BaHgZnF6 in #149 | DFT (r2SCAN) | electrons per atom (filled shells, Ba 5p): 6.0 | band centre from the valence band top (filled shells, Ba 5p): -9.46 eV | electrons per atom (filled shells, Hg 5d): 9.9 | band centre from the valence band top (filled shells, Hg 5d): -3.65 eV | electrons per atom (filled shells, Zn 3d): 10 | band centre from the valence band top (filled shells, Zn 3d): -2.66 eV
V2NiGa in #71 | DFT (r2SCAN) | electrons per atom (filled shells, V 3d): 4.0 | band centre from the Fermi level (filled shells, V 3d): -1.57 eV | electrons per atom (filled shells, Ni 3d): 8.8 | band centre from the Fermi level (filled shells, Ni 3d): -2.16 eV | electrons per atom (filled shells, Ga 4s): 1.2 | band centre from the Fermi level (filled shells, Ga 4s): -7.28 eV
CsAgCl4 in #15 | r²SCAN+rVV10 | electrons per atom (filled shells, Cs 5p): 6.0 | band centre from the valence band top (filled shells, Cs 5p): -5.76 eV | electrons per atom (filled shells, Ag 4d): 9.2 | band centre from the valence band top (filled shells, Ag 4d): -3.79 eV | electrons per atom (filled shells, Cl 3p): 5.5 | band centre from the valence band top (filled shells, Cl 3p): -1.22 eV
C5H4BrCl2CuN in #15 | r²SCAN+rVV10 | electrons per atom (filled shells, C 2p): 2.8 | band centre from the valence band top (filled shells, C 2p): -5.26 eV | electrons per atom (filled shells, Br 4p): 5.0 | band centre from the valence band top (filled shells, Br 4p): -2.60 eV | electrons per atom (filled shells, Cl 3p): 5.6 | band centre from the valence band top (filled shells, Cl 3p): -2.15 eV
LiFeF5 in #15 | r²SCAN+U | electrons per atom (filled shells, Fe 3d): 5.4 | band centre from the valence band top (filled shells, Fe 3d): -5.25 eV | electrons per atom (filled shells, F 2p): 5.6 | band centre from the valence band top (filled shells, F 2p): -2.09 eV
Fr2S3 in #36 | r²SCAN+rVV10 | electrons per atom (filled shells, S 3p): 4.6 | band centre from the valence band top (filled shells, S 3p): -2.73 eV
CaAgSn3 in #8 | DFT (r2SCAN) | electrons per atom (filled shells, Ag 4d): 9.8 | band centre from the Fermi level (filled shells, Ag 4d): -5.48 eV | electrons per atom (filled shells, Sn 5s): 1.6 | band centre from the Fermi level (filled shells, Sn 5s): -7.30 eV | electrons per atom (filled shells, Sn 5p): 2.9 | band centre from the Fermi level (filled shells, Sn 5p): -3.02 eV
TiRhPdZn in #216 | DFT (r2SCAN) | electrons per atom (filled shells, Ti 3d): 2.8 | band centre from the Fermi level (filled shells, Ti 3d): -2.71 eV | electrons per atom (filled shells, Rh 4d): 8.5 | band centre from the Fermi level (filled shells, Rh 4d): -3.00 eV | electrons per atom (filled shells, Pd 4d): 9.3 | band centre from the Fermi level (filled shells, Pd 4d): -4.09 eV
Ti3SeCl7 in #143 | r²SCAN+U+rVV10 | electrons per atom (filled shells, Ti 3d): 2.5 | band centre from the valence band top (filled shells, Ti 3d): -2.45 eV | electrons per atom (filled shells, Se 4p): 4.6 | band centre from the valence band top (filled shells, Se 4p): -1.87 eV | electrons per atom (filled shells, Cl 3p): 5.4 | band centre from the valence band top (filled shells, Cl 3p): -3.62 eV
h-ZrRuP in P-62m | DFT (r2SCAN) | electrons per atom (filled shells, Zr 4d): 3.1 | band centre from the Fermi level (filled shells, Zr 4d): -3.14 eV | electrons per atom (filled shells, Ru 4d): 7.3 | band centre from the Fermi level (filled shells, Ru 4d): -2.86 eV | electrons per atom (filled shells, P 3p): 3.6 | band centre from the Fermi level (filled shells, P 3p): -5.02 eV
Sc2As in #189 | DFT (r2SCAN) | electrons per atom (filled shells, Sc 3d): 2.0 | band centre from the Fermi level (filled shells, Sc 3d): -1.69 eV | electrons per atom (filled shells, As 4s): 1.5 | band centre from the Fermi level (filled shells, As 4s): -11.65 eV | electrons per atom (filled shells, As 4p): 4.0 | band centre from the Fermi level (filled shells, As 4p): -3.73 eV
Mg2Au2Sb in #127 | DFT (r2SCAN) | electrons per atom (filled shells, Au 5d): 9.8 | band centre from the Fermi level (filled shells, Au 5d): -5.21 eV | electrons per atom (filled shells, Sb 5s): 1.9 | band centre from the Fermi level (filled shells, Sb 5s): -9.50 eV | electrons per atom (filled shells, Sb 5p): 3.9 | band centre from the Fermi level (filled shells, Sb 5p): -3.53 eV